First-principles data

Crystal	Symmetry	System	Functional	Result
tetragonal intermetallic Sc2HfAg	P4/mmm, tetragonal	-	HSE06	lowest zone-center optical phonon frequency (negative if imaginary) 87.91 cm-1
rhombohedral Cu2ScAlO4 (copper scandium aluminum oxide)	R-3m, rhombohedral	2 + 2 superlattice	r2SCAN	mass per unit volume 4.805 g/cm3; mean nearest-neighbor separation 1.889 Å; cell length a 3.031 Å; c-axis lattice parameter 68.54 Å; average distance from Al to its 6 nearest neighbors 1.974 Å; average distance from Sc to its 6 nearest neighbors 2.070 Å
monoclinic ordered Zn0.5Cd0.5HOF	Pm, monoclinic	-	SevenNet-0 (machine-learned potential)	lowest zone-center optical phonon frequency (negative if imaginary) 61.43 cm-1
orthorhombic BaMg2S3 (barium magnesium sulfide)	Immm, orthorhombic	-	PBEsol	effective mass of electrons 0.43 mₑ